Simulation summary

At the r2SCAN level, Sc3MgPd2 intermetallic [P4/mmm, #123] shows an avg. Bader charge (Mg) of -0.24 e.
At the r2SCAN level, the lanthanum cerium copper sulfide La2CeCuS5 [Cmc2_1, #36] shows an avg. Bader charge (La) of 1.91 e, an avg. Bader charge (Ce) of 1.84 e, an avg. Bader charge (Cu) of 0.42 e and an avg. Bader charge (S) of -1.22 e.